Within r2SCAN + Landauer transport, Al solute at a symmetric Σ11 (332)/[1-10] tilt boundary in BCC Mo (replacing Mo, 1.07 solute atoms per nm²) (remark: this method missed its lab check on pure metals' clean boundaries; may not be converged) is found to have a specific resistance added to the clean boundary's of -0.038 fΩ m², a specific resistance of 0.876 fΩ m², a mean electron reflection probability of 51.3 % and a Landauer conductance per area of 0.5860 ×10¹⁵ S/m².
Within LAK + Landauer transport, S segregated to the Σ75 (3 -4 0)/(2 -11 10) asymmetric grain boundary (52.2°) in fcc Cu (putative ground state, 8.34 solutes/nm²) (remark: the same calculation in r2SCAN missed its lab check on pure metals' clean boundaries; the solute changed the boundary's structure; a lower structure may exist) is found to have a specific resistance added to the clean boundary's of 1.507 fΩ m², a specific resistance of 1.71 fΩ m², a mean electron reflection probability of 66.6 % and a Landauer conductance per area of 0.3897 ×10¹⁵ S/m².
Within PBEsol + Landauer transport, O at the (11-24)[1-100] symmetric tilt grain boundary in hcp Ru (interstitial, 1.55 solute atoms per nm²) (remark: the same calculation in r2SCAN missed its lab check on pure metals' clean boundaries; may not be converged) is found to have a specific resistance added to the clean boundary's of -0.079 fΩ m², a specific resistance of 0.662 fΩ m², a mean electron reflection probability of 53.8 % and a Landauer conductance per area of 0.8121 ×10¹⁵ S/m².
Within r2SCAN + Landauer transport, magnesium on the Al sublattice at the Σ3 (112)[1-10] symmetric tilt grain boundary in NiAl with the CsCl structure (1.24 solute atoms/nm²) (remark: this method missed its lab check on pure metals' clean boundaries; may not be converged) is found to have a specific resistance added to the clean boundary's of 0.010 fΩ m², a specific resistance of 0.300 fΩ m², a mean electron reflection probability of 23.9 % and a Landauer conductance per area of 0.7969 ×10¹⁵ S/m².
Within LAK + Landauer transport, the Ti-decorated Σ3(111)/[1-10] coherent twin GB in fcc-Rh (replacing Rh, 3.2 solute atoms per nm²) (remark: the same calculation in r2SCAN missed its lab check on pure metals' clean boundaries; may not be converged) is found to have a specific resistance added to the clean boundary's of 0.183 fΩ m², a specific resistance of 0.250 fΩ m², a mean electron reflection probability of 35.9 % and a Landauer conductance per area of 1.434 ×10¹⁵ S/m².